formula  symmetry  theory  remark  GaAlNAs–GaBNAs mixing energy (P3m1 endmembers as reference) [meV per atom]
Ga2AlBN2As2  Pm  GGA-PBE  doubtful: it includes the strain energy of another functional's geometry  46.09